First-principles data

Formula & Symmetry & Case & Theory & Remark & Result \\
\hline
near-interfacial O_i defect in an a-HfO$_2$/a-InGaZn$_4$O$_7$ stack & - & 1.0 Å inside a-InGaZn$_4$O$_7$ from interface 2, coordinated by 2 O (q = +2) or by 2 Hf and 1 Zn (q = -2), E$_F$ = E$_V$ of a-InGaZn$_4$O$_7$, O$_2$ molecule reference & HSE & one site in one model; includes a wider rearrangement of the stack; not converged with the cell's size; its depth differs with its charge; not checked against measurements & defect formation energy in charge state -2 4.85 eV \\
amorphous ternary oxide containing indium and zinc in a mole ratio of 1 to 5 & - & O atom (neighbours Zn at 1.91 Å (which has 4 O), Zn at 2.00 Å (4 O), Zn at 2.01 Å (4 O), Zn at 2.05 Å (4 O)), undefected host, quenched structure no. 2, broadening width 1 eV, energies corrected to reproduce the experimental peak in ZnO & LAK with a full core hole on r²SCAN geometries & not checked against measurements; a learned potential made the glass & maximum cross-section σ$_{max}$ of the 1st of 4 O K-edge absorption peaks 1.04 Mb; absolute height of the 2nd of 4 peaks in the oxygen K-edge absorption spectrum 0.88 Mb; photoabsorption cross-section σ at the 3rd of 4 O K-edge peaks 0.50 Mb; O K-edge XAS peak cross-section (peak 4 of 4) 0.50 Mb \\
hafnium metal & P6$_3$/mmc, no. 194 & bound vacancy–chlorine pair & r²SCAN & not checked against measurements & common logarithm of the vacancy content per matrix atom that puts half of the Cl in Cl–vacancy complexes at 100 °C -16.4; common logarithm of the vacancy content per matrix atom that puts half of the Cl in Cl–vacancy complexes at 400 °C -9.6; common logarithm of the vacancy content per matrix atom that puts half of the Cl in Cl–vacancy complexes at 800 °C -6.5 \\
the aqueous cleavage of the Ta-O bond of TaO(OH)2-OTaO(OH)2 (a cluster model of Ta2O5) by HF & - & 1 further explicit water, etchant at 1 mol/L, a path on which the metal first binds the new group & LC-ωPBE-D3(BJ)/SMD//B3LYP-D4 & this method missed its lab check; includes the metal's uptake of water; the metal may hold too few waters; forms with a further bridge, which can be much lower, were left out & G(reactant complex) − G(separated reactants) at 25 °C -14.0 kJ mol⁻¹; free energy of TS1 (Ta–F formation with H transfer) relative to the isolated reactants at 25 °C 2.0 kJ mol⁻¹; ΔG of the intermediate vs. separated reactants (bond intact, new ligand other than H2O on the metal, 25 °C) -73.1 kJ mol⁻¹; free energy of the second transition state (Ta–O bond breaking) relative to the isolated reactants at 25 °C -14.6 kJ mol⁻¹; ΔG(separated reactants → product complex) at 25 °C -16.4 kJ mol⁻¹ \\
diamond cubic elemental silicon & Fd-3m, no. 227 & S on a lattice site next to Pt on a lattice site, charge -1, spin 1/2, about Cs symmetry, nucleus: Si with 1 S at 2.20 Å and 3 Si at 2.32 to 2.39 Å, 3.73 Å from the atom with the most spin, mean of 2 alike & DD-PBE0 on HSE06 geometries & this charge is never the stable one & atomic spin population (Voronoi partitioning) 0.012 electrons \\
bare Ta(110) surface & - & Cl atom (bonded to Mo) of intact adsorbed MoCl5, surface coverage 0.81 nm⁻² & RPBE ΔSCF on r²SCAN+rVV10 geometries & its lab check passed, but had no case like this; at best metastable, as a reacted form is lower; a charge-transfer final state, so the main line may lie higher & BE(Cl 2p3/2) relative to the Fermi edge with single-line experimental calibration 197.45 eV \\
GaN in the P63mc structure containing 6.1×10²⁰ hafnium impurities per cubic centimeter on 1.39% of the gallium lattice positions & - & periodic charge-neutral doping, pristine r2SCAN lattice constants, SOC not included & TASK on r²SCAN geometries & the same calculation in HSE06 missed its lab check & shift of the absorption onset to higher energy on filling the rigid bands of the undoped host with as many electrons 1.070 eV; m*$_e$,opt of the undoped host in the RBA at matched carrier density 0.363 m0; unscreened plasma energy of the undoped host in the rigid-band approximation at the same electron concentration 1.52 eV \\
Si–O bond cleavage by H2O in the tin silicate cluster SiF$_3$-OSn(OH)$_3$ in aqueous solution & - & model with 3 extra explicit waters, reacting associatively in pure water & ωB97M-V/SMD//B3LYP-D4 & this method missed its lab check; includes the metal's uptake of water; the metal may hold too few waters; forms with a further bridge, which can be much lower, were left out & relative electronic energy of the pre-reactive complex (separated reactants set to zero) -112.1 kJ mol⁻¹; electronic energy of TS1 (Si–O bond formation) relative to the isolated reactants -95.6 kJ mol⁻¹; electronic energy of adduct IM1 with respect to the separated reactants -102.3 kJ mol⁻¹; ΔE(TS2, H transfer) relative to separated reactants -95.9 kJ mol⁻¹; E$_{elec}$ rel. to isolated reactants (2nd intermediate, adduct) -118.5 kJ mol⁻¹; electronic energy of TS3 (2 H transfers) relative to the separated reactants -78.7 kJ mol⁻¹ \\
the reaction SiH3N(CH3)2* → N(CH3)2* + SiH3* on Si-terminated CoSi2(111) precovered with 2.7 Me-amd per nm² & - & 1.49 nm² cell, Me-amd: N,N'-dimethylacetamidinate & rev-vdW-DF2 & this method missed its lab check on clean surfaces' barriers; the layer has a lower arrangement that the search missed; the layer rearranges into a higher form than its reference, and a lower one may exist; only an estimate, as no saddle converged; it binds differently on the clean surface; the clean surface's cell may differ in width; the clean surface's value is doubtful & change in transition-state energy from the clean surface, with both energies relative to the gas 1.02 eV \\
the reaction NH3* → NH2* + H* on Ir(211) precovered with 9.1 NH per nm² & - & 1.09 nm² cell & optB88-vdW//rev-vdW-DF2 & not checked against measurements; the layer rearranges into a higher form than its reference, and a lower one may exist & reaction energy E$_{rxn}$, non-interacting separate adsorbates 0.54 eV \\
hydrogen interstitial (H_i) in amorphous In-Si oxide with In:Si = 14:1 & - & 152-atom model no. 6 & r²SCAN & a learned potential made the glass; not checked against measurements & average energy across every O site relative to the most stable form found, +1 charge state 0.91 eV; std. dev. of E over all O sites, charge state +1 0.45 eV \\
zircon-type ZrSiO$_4$ & - & P dopant on a Si site next to a N dopant on an O site, charge -1, spin 1/2, about C1 symmetry, nucleus: O with 1 Si at 1.61 Å and 2 Zr at 2.19 to 2.20 Å, 2.2 Å from the atom with the most spin & PBEsol on HSE06 geometries & this charge is never the stable one & ¹⁷O Fermi contact term 5.23 MHz; anisotropic part b of the ¹⁷O hyperfine interaction (A∥ = a$_{iso}$ + 2b) -0.66 MHz; atomic spin population (Voronoi partitioning) 0.023 electrons \\